DFT results

Formula & System & Functional & Result \\
\hline
bare AlAs(110) & reaction In(CH3)3(g) → In(CH3)2* + CH3* (dissociative adsorption; In(CH3)2 goes to the As atom and CH3 to the Al atom) at two bonded surface atoms (bare Al and bare As), 1.36 nm² cell & r2SCAN+rVV10 & In-As bond length of the newly formed bond in the product 2.64 Å; C-Al bond length of the newly formed bond in the product 1.96 Å \\
bare GaAs(110) & reaction In(CH3)3(g) → In(CH3)2* + CH3* (dissociative adsorption; In(CH3)2 goes to the As atom and CH3 to the Ga atom) at two top atoms that surface each other across a trough (bare Ga and bare As), 1.35 nm² cell & r2SCAN+rVV10 & In-As bond length of the newly formed bond in the product 2.70 Å; C-Ga bond length of the newly formed bond in the product 2.02 Å \\